C segregant at the Σ3 (112)[1-10] STGB in bcc W, one solute atom per 0.74 nm²
functional: r2SCAN meta-GGA
remark: this method missed its lab check
segregation energy at the most stable site, relative to an interstitial site in bulk W (negative = favorable segregation): -1.70 eV